monoclinic Cl<sub>4</sub>NaOTa (space group C2/m, no. 12), free-standing 2D crystal, 2 layers | optB88-vdW (remark: doubtful: the cells may differ in a second way, such as a distortion that only some of them made, so their differences needn't come from the stated change) | electron effective mass: 1.01 m_0
cubic Be<sub>3</sub>HgS<sub>4</sub> (space group P-43m, no. 215) | r²SCAN+rVV10 | electron effective mass: 0.22 m_0
ilmenite-type GeO<sub>3</sub>Zn (space group R-3, no. 148) | PBEsol | electron effective mass: 0.23 m_0
rhombohedral At<sub>2</sub>Pb (space group R-3m, no. 166), free-standing 2D crystal, 3 layers | rev-vdW-DF2 | electron effective mass: 0.17 m_0
MgZn5Se4Te2 (space group P31m) | PBEsol | electron effective mass: 0.12 m_0
monoclinic Al<sub>2</sub>Ga<sub>4</sub>S<sub>5</sub>Se (space group Cm, no. 8) | rMS-RPBEl (remark: doubtful) | electron effective mass: 0.54 m_0
monoclinic NbO<sub>10</sub>V<sub>3</sub> (space group Pm, no. 6) | rev-vdW-DF2 (remark: doubtful) | electron effective mass: 1.57 m_0
monoclinic AlNb<sub>2</sub>O<sub>8</sub>Y (space group C2, no. 5) | PBEsol (remark: doubtful: two programs disagree under PBEsol) | electron effective mass: 3.90 m_0
triclinic Ag<sub>2</sub>BeSeSiTe<sub>3</sub> (space group P1, no. 1) | PBEsol (remark: doubtful) | electron effective mass: 0.27 m_0
monoclinic S<sub>7</sub>SeW<sub>4</sub> (space group Cm, no. 8) | rev-vdW-DF2 (remark: doubtful) | electron effective mass: 0.52 m_0
triclinic GaS<sub>2</sub> (space group P-1, no. 2), free-standing 2D crystal, 2 layers | HSE06+D3 | electron effective mass: 0.35 m_0
orthorhombic CO<sub>3</sub>Sr (space group Ama2, no. 40) | HISS | electron effective mass: 0.74 m_0
rhombohedral HfO<sub>3</sub>Zn (space group R3c, no. 161) | r2SCAN | electron effective mass: 0.41 m_0
SrAgAuSiTe3Se (space group P1) | r2SCAN (remark: doubtful: two programs disagree under PBEsol) | electron effective mass: 0.42 m_0
Cs2LaBiSe4 (space group P2/m) | r2SCAN | electron effective mass: 0.35 m_0
orthorhombic Ba<sub>2</sub>O<sub>5</sub>RbTa (space group Immm, no. 71) | r²SCAN-L (remark: doubtful) | electron effective mass: 1.37 m_0